When trigonal ZrMo2S8 (P-3m1) is calculated with r²SCAN+D3(BJ), the cell parameter a is 7.216 Å, the lattice parameter c is 6.126 Å, the crystal density is 3.243 g/cc and the average distance from each atom to its closest neighbor is 2.199 Å. When PdNi3Au3In3 (P3m1) is calculated with r²SCAN, the cell parameter a is 4.324 Å, the lattice parameter c is 10.66 Å, the crystal density is 11.71 g/cc and the average distance from each atom to its closest neighbor is 2.584 Å. When ZnNi5 (Cmmm) (+1.5% uniaxial strain along [100]) is calculated with GGA-PBEsol, the cell parameter a is 3.555 Å, the cell length b is 10.43 Å, the lattice parameter c is 3.477 Å, the crystal density is 9.246 g/cc, the average distance from each atom to its closest neighbor is 2.440 Å and the d_min(Ni–first shell) is 2.422 Å. When rhombohedral TiZrCN (R3m) is calculated with r²SCAN, the cell parameter a is 3.169 Å, the lattice parameter c is 15.50 Å, the crystal density is 6.100 g/cc and the average distance from each atom to its closest neighbor is 2.214 Å.